Computed values

Formula & Space group & System & Theory & Remark & Calculated band gap [eV] & measured \\
\hline
strontium hexafluorozirconate (SrZrF6) & Fm-3m, cubic & - & r2SCAN & - & 7.74 & - \\
tin monophosphide (SnP) & R-3m, rhombohedral & - & HSE06+D3(BJ) & doubtful & 0.25 & - \\
In2AlGaS4 & C2, monoclinic & C2-ordered, unlike-pair fraction 100% & SCAN0 & - & 1.82 & - \\
arsenic monosulfide (AsS) & P-3m1, trigonal & - & r²SCAN0 & - & 0.98 & AsS (realgar, P21/c): optical gap 2.4 eV (photoconductivity) \\
C4H10N4O2 & P-1 & at 2 GPa & r²SCAN0 & doubtful: the cell may not be fully relaxed & 7.29 & - \\
Pb2CdBr6 & P-31m & -0.5% uniaxial strain along [11-20] & LDA (VWN) & - & 2.58 & - \\
SrSnO3 & Imma & - & mTASK & - & 3.35 & SrSnO3 (orthorhombic perovskite, Pnma): band gap 4.27 eV (indirect) \\
Pt2SiSn & Fdd2, orthorhombic & - & HSE06 & - & 0.00 & - \\